First-principles data

| Formula | Space group | Functional | Rigidity modulus [GPa] | Young's modulus [GPa] |
|---|---|---|---|---|
| Na2TiTeO6 | R3, rhombohedral | r²SCAN | 44 | 112 |
| Cs2GeAs2 | Ibam, orthorhombic | r²SCAN | 7 | 18 |
| strontium magnesium ruthenium silicide SrMgRuSi2 | P4/nmm, tetragonal | GGA-PBEsol | 59 | 145 |
| hafnium selenide HfSe | P-6m2, hexagonal | r²SCAN | 83 | 206 |
| Ba3Sc10Ru8 intermetallic | P4/mmm, tetragonal | r²SCAN | 18 | 46 |
| TlBi15O8F32 | P1, triclinic | r²SCAN+rVV10 | 32 | 83 |
| Li7CaBi intermetallic | P3m1, trigonal | r²SCAN+rVV10 | 11 | 28 |
| scandium sulfide ScS | P63/mmc, hexagonal | GGA-PBEsol | 69 | 172 |
| strontium iridium oxide SrIrO3 | Pnma, orthorhombic | r²SCAN | 33 | 87 |
| TiFeB6 | Pmn21 | r²SCAN | 229 | 533 |
| lithium zinc titanium oxide LiZn5Ti12O30 | Cm, monoclinic | r²SCAN | 63 | 167 |
| Ga2Te3 | I-4 | r²SCAN+rVV10 | 19 | 48 |
| Li2Ca2SiTe | Pmc21, orthorhombic | r²SCAN | 26 | 61 |
| Ta10NbPd intermetallic | P4/mmm, tetragonal | r²SCAN | 67 | 182 |
| lithium scandium chloride Li3ScCl6 | P63/mcm, hexagonal | r²SCAN+rVV10 | 16 | 40 |
| Ra2Ba2O(O2)3 | Pmma, orthorhombic | r²SCAN+rVV10 | 33 | 84 |
| RaAcS2 | Fd-3m | r²SCAN | 31 | 79 |
| FeNi2 intermetallic | Cmcm, orthorhombic | r²SCAN | 79 | 209 |
| Be3Ga2Si6O18 | C2, monoclinic | r²SCAN | 49 | 117 |
| TlSbO4 | P21/c, monoclinic | r²SCAN | 66 | 173 |
| iron gallium carbide Fe3GaC | R-3m, rhombohedral | r²SCAN | 79 | 203 |
| copper vanadium oxide Cu2V4O9 | C2/c, monoclinic | r²SCAN+U | 39 | 105 |
| magnesium iridium silicide Mg4Ir7Si6 | Im-3m, cubic | r²SCAN | 91 | 236 |
| Rb3VSe3S | Pnma, orthorhombic | r²SCAN+rVV10 | 10 | 25 |
| strontium zirconium oxide Sr3Zr2O7 | I4/mmm, tetragonal | r²SCAN | 80 | 202 |
| gadolinium copper oxide GdCuO3 | R-3c, rhombohedral | r²SCAN+U | 75 | 198 |
| NiCo4Te10 | C2/m | r²SCAN | 30 | 79 |
| ZnAl intermetallic | P63/mmc, hexagonal | r²SCAN | 34 | 90 |
| Li2Ba2AgAsTe2 | P-3m1, trigonal | r²SCAN+rVV10 | 24 | 59 |
| zirconium telluride Zr6Te5 | Amm2, orthorhombic | r²SCAN+rVV10 | 47 | 114 |
| Zn14InGa3O20 | P2/m | GGA-PBEsol | 47 | 127 |
| rhodium tungsten oxide Rh2WO6 | P42/mnm, tetragonal | r²SCAN+U | 92 | 246 |